Simulation summary

Calculations on MnFeF6 (#15) with r2SCAN+U yield a largest altermagnetic splitting of 0.30 eV, a mean altermagnetic splitting of 0.104 eV and a lead of the best altermagnetic order over the best other of 9.0 meV per magnetic atom.